DFT results

formula, case, functional, remark, electronic energy of the doublet relative to the quartet [eV]
gaseous WSCl, name: chlorosulfidotungsten, r2SCAN-D4//ωB97X-D3(BJ), "the doublet is spin-contaminated, so the true gap may differ much", 0.41
gaseous Ta(OMe)⁺, "quartet, cation of: methoxotantalum", r2SCAN-D4//ωB97X-D3(BJ), "the doublet is spin-contaminated, so the true gap may differ much; a ground state's spin is unsure", 0.17
gaseous Co(SiCl3)⁺, "quartet, rearranged, cation of: (trichlorosilyl)cobalt", B2GP-PLYP-D3(BJ)//ωB97X-D3(BJ), "the doublet is spin-contaminated, so the true gap may differ much; a ground state's spin is unsure", -0.19
gaseous Ru(Me-amd), "name: (N,N'-dimethylacetamidinato)ruthenium", B2GP-PLYP-D3(BJ)//ωB97X-D3(BJ), a ground state's spin is unsure, 0.12
gaseous Rh(MeCp)⁻, "quartet, anion of: (methylcyclopentadienyl)rhodium", PBE0-D3(BJ)//ωB97X-D3(BJ), "the doublet is spin-contaminated, so the true gap may differ much", 0.35
gaseous WCp(NO)⁻, "quartet, anion of: (cyclopentadienyl)(nitrosyl)tungsten", ωB97M-V//ωB97X-D3(BJ), -, 0.29
gaseous V(O)H⁻, "quartet, anion of: hydridooxovanadium", PBE0-D3(BJ)//ωB97X-D3(BJ), "the doublet is spin-contaminated, so the true gap may differ much", 0.37
gaseous MnO2Cl⁻, "quartet, anion of: chlorodioxomanganese", B2GP-PLYP-D3(BJ)//ωB97X-D3(BJ), a ground state's spin is unsure; spin-contaminated, -1.21
gaseous IrCl⁻, "quartet, anion of: iridium monochloride", ωB97M-V//ωB97X-D3(BJ), a ground state's spin is unsure, 0.08
gaseous Nb(OH)2, name: dihydroxoniobium, r2SCAN-D4//ωB97X-D3(BJ), "the doublet is spin-contaminated, so the true gap may differ much", 0.47
gaseous RhOBr⁻, "quartet, anion of: bromooxorhodium", ωB97M-V//ωB97X-D3(BJ), "the doublet is spin-contaminated, so the true gap may differ much", 0.35
gaseous RhS2, name: rhodium disulfide, ωB97M-V//ωB97X-D3(BJ), "the doublet is spin-contaminated, so the true gap may differ much; a ground state's spin is unsure; a species has a lower, rearranged form", 0.00
gaseous Fe(CO)3(NMe3)⁺, "quartet, cation of: tricarbonyl(trimethylamine)iron", ωB97M-V//ωB97X-D3(BJ), a ground state's spin is unsure, 0.26
gaseous MoOF, name: fluorooxomolybdenum, r2SCAN-D4//ωB97X-D3(BJ), "the doublet is spin-contaminated, so the true gap may differ much", 0.50
gaseous MoO(OEt), name: ethoxooxomolybdenum, r2SCAN-D4//ωB97X-D3(BJ), "the doublet is spin-contaminated, so the true gap may differ much", 0.51
gaseous Fe(PF3)⁻, "quartet, anion of: (trifluorophosphine)iron", r2SCAN-D4//ωB97X-D3(BJ), "the doublet is spin-contaminated, so the true gap may differ much", 0.34
gaseous Si(NH3)⁻, "quartet, in loosely held pieces, anion of: amminesilicon", r2SCAN-D4//ωB97X-D3(BJ), "the doublet is spin-contaminated, so the true gap may differ much", 0.34
gaseous RhFCl2⁻, "quartet, anion of: dichlorofluororhodium", r2SCAN-D4//ωB97X-D3(BJ), a ground state's spin is unsure, 0.02
gaseous Co(EtCp)H, name: (ethylcyclopentadienyl)hydridocobalt, ωB97M-V//ωB97X-D3(BJ), "the doublet is spin-contaminated, so the true gap may differ much", 0.64
gaseous HfCp2⁻, "quartet, anion of: bis(cyclopentadienyl)hafnium", PBE0-D3(BJ)//ωB97X-D3(BJ), more diffuse functions might bind the anion more, 0.24
gaseous NiClBr⁺, "quartet, cation of: bromochloronickel", ωB97M-V//ωB97X-D3(BJ), "the doublet is spin-contaminated, so the true gap may differ much; a ground state's spin is unsure", 0.09
gaseous OsO⁻, "quartet, anion of: osmium monoxide", PBE0-D3(BJ)//ωB97X-D3(BJ), "the doublet is spin-contaminated, so the true gap may differ much", 0.43
gaseous WOI, name: iodooxotungsten, r2SCAN-D4//ωB97X-D3(BJ), "the doublet is spin-contaminated, so the true gap may differ much", 0.40
gaseous Mo(iPrCp)H⁺, "quartet, cation of: hydrido(isopropylcyclopentadienyl)molybdenum", PBE0-D3(BJ)//ωB97X-D3(BJ), a ground state's spin is unsure, 0.18
gaseous WCl3(OH)⁻, "quartet, anion of: trichloro(hydroxo)tungsten", r2SCAN-D4//ωB97X-D3(BJ), "the doublet is spin-contaminated, so the true gap may differ much", 0.28
gaseous RuF2(OH), name: difluoro(hydroxo)ruthenium, PBE0-D3(BJ)//ωB97X-D3(BJ), -, 0.28
gaseous MoCl2(NCMe)2⁻, "quartet, anion of: bis(acetonitrile)dichloromolybdenum", PBE0-D3(BJ)//ωB97X-D3(BJ), "the doublet is spin-contaminated, so the true gap may differ much; a ground state's spin is unsure; the ion is at best metastable", 0.05
gaseous TiCp, name: (cyclopentadienyl)titanium, B2GP-PLYP-D3(BJ)//ωB97X-D3(BJ), "the doublet is spin-contaminated, so the true gap may differ much; a ground state's spin is unsure", 0.19
gaseous MoCl3I⁻, "quartet, anion of: trichloroiodomolybdenum", B2GP-PLYP-D3(BJ)//ωB97X-D3(BJ), "the doublet is spin-contaminated, so the true gap may differ much", 0.47
gaseous PdOF, name: fluorooxopalladium, PBE0-D3(BJ)//ωB97X-D3(BJ), "the doublet is spin-contaminated, so the true gap may differ much", 0.26
gaseous W(O)Me, name: methyloxotungsten, ωB97M-V//ωB97X-D3(BJ), "the doublet is spin-contaminated, so the true gap may differ much", 0.17
gaseous Fe(CO)3(NH3)⁺, "quartet, cation of: amminetricarbonyliron", ωB97M-V//ωB97X-D3(BJ), a ground state's spin is unsure, 0.22